Q: What does rev-vdW-DF2 give for CH3CCH* → CH3CC* + H* on Ni(111) (remark: this method missed its lab check)?
A: The reaction barrier measured from the adsorbed reactant is 1.05 eV and the transition-state energy referenced to the vapour-phase reactant is -1.66 eV.

Q: What does optB88-vdW//rev-vdW-DF2 give for the reaction TiI* → Ti* + I* on Si/Ti-terminated C54-TiSi2(131) (axes a < b < c) (remark: the same calculation in rev-vdW-DF2 missed its lab check)?
A: The reaction barrier measured from the adsorbed reactant is 0.68 eV.

Task: estimate the RPBE//rev-vdW-DF2 result for the bond-breaking step that turns adsorbed BBB into adsorbed B2 plus boron adatom on Co/Si-terminated CoSi(100) (remark: the surface itself rearranges; an adsorbed atom has sunk below the surface; the saddle has no imaginary mode on a rigid slab).
Answer: reaction barrier measured from the adsorbed reactant 1.07 eV

Task: estimate the RPBE//rev-vdW-DF2 result for the reaction C2H2* → 2 CH* on Si-terminated hexagonal MoSi2(10-11) (remark: a much lower path may exist).
Answer: reaction barrier measured from the adsorbed reactant 1.66 eV and transition-state energy referenced to the vapour-phase reactant -0.41 eV

Task: estimate the rev-vdW-DF2 result for cleavage of adsorbed cyclo[CH(SiI3)CHCHCHCH] into adsorbed cyclopentadienyl and adsorbed SiI3 on the Si-terminated Mo3Si(110) surface (remark: this method missed its lab check).
Answer: reaction barrier measured from the adsorbed reactant 0.44 eV and transition-state energy referenced to the vapour-phase reactant -1.92 eV

Q: What does RPBE//rev-vdW-DF2 give for the dissociation of adsorbed CH3CH2CH into adsorbed CH3CH2C and H on Mo/N-terminated β-Mo2N(001)?
A: The reaction barrier measured from the adsorbed reactant is 0.05 eV.

Q: What does r2SCAN+rVV10//rev-vdW-DF2 give for CH3CHCH2* → CH2CHCH2* + H* on Rh(211) (remark: the same calculation in rev-vdW-DF2 missed its lab check; the slab's lower magnetic state isn't used)?
A: The reaction barrier measured from the adsorbed reactant is 0.15 eV and the transition-state energy referenced to the vapour-phase reactant is -1.80 eV.

Q: What does rev-vdW-DF2 give for the bond-breaking step that turns adsorbed Ti(NH2)I into adsorbed Ti(NH2) plus iodine adatom on N/Ti-terminated TiN(100) (remark: this method missed its lab check; the top lies below the separated reactants or products)?
A: The reaction barrier measured from the adsorbed reactant is 1.30 eV.

Task: estimate the rev-vdW-DF2 result for the reaction Ni(CH2CHCH)(Cp)* → Ni(Cp)* + CH2CHCH* on Ni-terminated δ-Ni2Si(100) (axes b < a < c) (remark: this method missed its lab check).
Answer: reaction barrier measured from the adsorbed reactant 0.38 eV

Task: estimate the RPBE//rev-vdW-DF2 result for the reaction Hf(NH)Cl3* → HfCl3* + NH* on Hf/N-terminated HfN(100) (remark: only an estimate, as no saddle converged).
Answer: reaction barrier measured from the adsorbed reactant 2.48 eV

Task: estimate the RPBE//rev-vdW-DF2 result for the elementary step COH* + * → OH* + C* on Co(0001).
Answer: reaction barrier measured from the adsorbed reactant 1.68 eV

Q: What does RPBE//rev-vdW-DF2 give for the reaction Co(CH3N(CH3)CH2CHN(CH3)CH3)* → Co* + CH3N(CH3)CH2CHN(CH3)CH3* on Si-terminated CoSi2(111)?
A: The reaction barrier measured from the adsorbed reactant is 0.86 eV.

Task: estimate the r2SCAN+rVV10//rev-vdW-DF2 result for CH2NH2* dissociation into CH2* and NH2* on the Ni/Si-terminated NiSi(111) surface (remark: the same calculation in rev-vdW-DF2 missed its lab check).
Answer: reaction barrier measured from the adsorbed reactant 1.14 eV

Q: What does r2SCAN+rVV10//rev-vdW-DF2 give for CH3CH2CH2* → CH3CHCH2* + H* on the N-terminated ε-TaN(10-11) surface (remark: the same calculation in rev-vdW-DF2 missed its lab check)?
A: The reaction barrier measured from the adsorbed reactant is 0.33 eV.

Task: estimate the optB88-vdW//rev-vdW-DF2 result for the elementary step SiBr3N(CH3)2* + * → N(CH3)2* + SiBr3* on tetragonal WSi2(112) with Si termination (remark: the same calculation in rev-vdW-DF2 missed its lab check; the saddle is mainly another motion than the bond's breaking; further bonds break past the saddle).
Answer: reaction barrier measured from the adsorbed reactant 0.74 eV and transition-state energy referenced to the vapour-phase reactant -0.39 eV

Task: estimate the RPBE//rev-vdW-DF2 result for the reaction SiCl3CH3* → CH3* + SiCl3* on Si-terminated IrSi(011) (axes b < a < c) (remark: only an estimate, as no saddle converged; the reactant is unbound in this method, so this means little).
Answer: reaction barrier measured from the adsorbed reactant 1.64 eV

Q: What does r2SCAN+rVV10//rev-vdW-DF2 give for the bond-breaking step (CH3)2NNH2* → CH3N(CH2)NH2* + H* on fluorine-precovered iridium (111), 11.6 F nm⁻² (supercell area of 1.03 nm²) (remark: the same calculation in rev-vdW-DF2 missed its lab check on clean surfaces' barriers)?
A: The reaction barrier measured from the adsorbed reactant is 0.32 eV and the transition-state energy relative to that on the clean surface, both referenced to the gas phase is -2.73 eV.

Task: estimate the RPBE//rev-vdW-DF2 result for the reaction MoO(OH)Cl2* → MoO2Cl2* + H* on Si-terminated Mo5Si3(110) (remark: a bond is so stretched that an adsorbate may be little more than its pieces; a lower path, on which other bonds change too, may exist; the barrier may be far too high, as the path may not begin at the reactant's lowest pose).
Answer: reaction barrier measured from the adsorbed reactant 1.63 eV

Q: What does optB88-vdW//rev-vdW-DF2 give for CHC(ads) → C2(ads) + H(ads) on Si-terminated RhSi(011) (MnP type, axes b < a < c) (remark: the same calculation in rev-vdW-DF2 missed its lab check)?
A: The reaction barrier measured from the adsorbed reactant is 1.82 eV.

Task: estimate the rev-vdW-DF2 result for the reaction CH3CH(CH3)NCHC* → CH3C(CH3)NCHC* + H* on Si-terminated NiSi2(111) (remark: this method missed its lab check).
Answer: reaction barrier measured from the adsorbed reactant 1.31 eV

Q: What does rev-vdW-DF2 give for the dissociation of SiI2OC(CH3)(CHC(CH3)(O))* into acac* and SiI2* on Si-terminated PtSi(011) (b < a < c setting) (acac: acetylacetonate) (remark: this method missed its lab check; a much lower path may exist)?
A: The reaction barrier measured from the adsorbed reactant is 1.62 eV.

Q: What does RPBE//rev-vdW-DF2 give for Co(PF3)3* dissociation into Co(PF3)2* and PF3* on the Al/Co-terminated CoAl(110) surface (remark: the program warned about an electronic state; the barrier may be far too high, as the path may not begin at the reactant's lowest pose; only an estimate, as no saddle converged)?
A: The reaction barrier measured from the adsorbed reactant is 0.46 eV.

Q: What does rev-vdW-DF2 give for the reaction Cu(iPr-amd)* → Cu(CH3CH(CH2)NC(CH3)NCH(CH3)CH3)* + H* on Al-terminated θ-CuAl2(001) precovered with 15.9 Al per nm² (1.83 nm² cell, iPr-amd: N,N'-diisopropylacetamidinate) (remark: this method missed its lab check on clean surfaces' barriers)?
A: The reaction barrier measured from the adsorbed reactant is 1.99 eV and the transition-state energy referenced to the vapour-phase reactant is -2.63 eV.

Task: estimate the RPBE//rev-vdW-DF2 result for Ru(PF3)4* dissociation to Ru(PF3)3* + PF3* on RuAl(100)-Al.
Answer: reaction barrier measured from the adsorbed reactant 1.13 eV

Q: What does RPBE//rev-vdW-DF2 give for CH2C(O)CHC(CH)O* → CH2C(O)CHC(C)O* + H* on Mo(321)?
A: The reaction barrier measured from the adsorbed reactant is 0.32 eV.

Task: estimate the optB88-vdW//rev-vdW-DF2 result for the reaction Ru(cymene)(chd)* → Ru(cyclo[C(CH(CH2)(CH3))CHCHC(CH3)CHCH])(chd)* + H* on Ru(10-15) (chd: 1,3-cyclohexadiene, cymene: p-cymene) (remark: the same calculation in rev-vdW-DF2 missed its lab check).
Answer: reaction barrier measured from the adsorbed reactant 0.80 eV and transition-state energy referenced to the vapour-phase reactant -4.71 eV

Task: estimate the optB88-vdW//rev-vdW-DF2 result for the reaction AlH* → Al* + H* on Al-terminated γ-TiAl(110) (remark: the same calculation in rev-vdW-DF2 missed its lab check).
Answer: reaction barrier measured from the adsorbed reactant 1.01 eV

Task: estimate the optB88-vdW//rev-vdW-DF2 result for the bond-breaking step that turns adsorbed AlF2I into adsorbed AlFI plus fluorine adatom on Al/Ni-terminated NiAl(110) (remark: the same calculation in rev-vdW-DF2 missed its lab check; a bond is so stretched that an adsorbate may be little more than its pieces; the top lies below the separated reactants or products).
Answer: reaction barrier measured from the adsorbed reactant 0.65 eV

Q: What does r2SCAN+rVV10//rev-vdW-DF2 give for TaF5* → TaF4* + F* on the Al-terminated Al3Ta(110) surface (remark: the same calculation in rev-vdW-DF2 missed its lab check)?
A: The reaction barrier measured from the adsorbed reactant is 0.14 eV and the transition-state energy referenced to the vapour-phase reactant is -2.43 eV.

Task: estimate the optB88-vdW//rev-vdW-DF2 result for RhH(PF3)4* dissociation into RhH(PF3)3* and PF3* on the Al/Rh-terminated RhAl(110) surface (remark: the same calculation in rev-vdW-DF2 missed its lab check).
Answer: reaction barrier measured from the adsorbed reactant 0.60 eV and transition-state energy referenced to the vapour-phase reactant -0.18 eV

Task: estimate the r2SCAN+rVV10//rev-vdW-DF2 result for the reaction Ir(EtCp)(cod)* → Ir(cyclo[C(CHCH3)CHCHCHCH])(cod)* + H* on Al/Ir-terminated IrAl(110) (cod: 1,5-cyclooctadiene) (remark: the same calculation in rev-vdW-DF2 missed its lab check).
Answer: reaction barrier measured from the adsorbed reactant 0.60 eV and transition-state energy referenced to the vapour-phase reactant -0.55 eV

Q: What does r2SCAN+rVV10//rev-vdW-DF2 give for N2O* → N2* + O* on Cu(111) (remark: the same calculation in rev-vdW-DF2 missed its lab check; the saddle is mainly another motion than the bond's breaking)?
A: The reaction barrier measured from the adsorbed reactant is 0.14 eV and the transition-state energy referenced to the vapour-phase reactant is -0.09 eV.